| crystal | space group | system | theory | remark | highest zone-center phonon [cm⁻¹] |
|---|---|---|---|---|---|
| HfTiGe4 (hafnium titanium germanide) | No. 38 | +1.2% biaxial strain in the (001) plane | PET-OMat-S (machine-learned potential) | without LO-TO splitting | 237 |